Simulation summary

At the DFT (r2SCAN) level, AlGaIn2Sb4 in Cm, No. 8 shows a mean electron mass of 0.03 m_e.

According to rMS-RPBEl, AsCu3 in Pm-3m, No. 221 (at 3 GPa) (remark: doubtful) has a mean Fermi velocity of 9.627 10⁵ m/s.

According to PET-MAD-S 1.6 (machine-learned potential), Ga2BNSb2 in Imm2, No. 44 (remark: doubtful: the cell is unstable against strain in DFT) has a shear modulus (Hill average) of 27.84 GPa, a Young's modulus (Hill average) of 74.14 GPa, a Poisson's ratio (Hill average) of 0.331, a longitudinal speed of sound in a polycrystal of 4.218 km/s, a transverse speed of sound in a polycrystal of 2.118 km/s and an elastic Debye temperature of 269.0 K.

At the DFT (r2SCAN) level, stannite ZnCu2GeTe4 (+1.5% uniaxial strain along [100], other dimensions held) shows a mean distance to the nearest neighbour of 2.593 Å, a shortest distance from Cu to its first shell of neighbours of 2.567 Å and a longest distance from Cu to its first shell of neighbours of 2.567 Å.

At the DFT (LDA) level, Si2Ge3C in Imm2, No. 44 shows a volume of 17.2 Å³/atom.

At the hybrid DFT (HSE06) level, In2CuPd in P4/mmm, No. 123 shows a computed band gap of 0.00 eV.

According to DFT (PBEsol), Rh2Ti in Cmmm, No. 65 (remark: without LO-TO splitting) has a top optical phonon of 282 cm-1.

According to DFT (PBEsol), Al2Si2O7 in C2/m, No. 12 has a transverse speed of sound in a polycrystal of 4.823 km/s and an elastic Debye temperature of 752.1 K.